First-principles data

Formula  Theory  ε(0)  expt.
t-HfO2  PBEsol  61.5  HfO2 (phase not stated): static permittivity = 25 (298 K)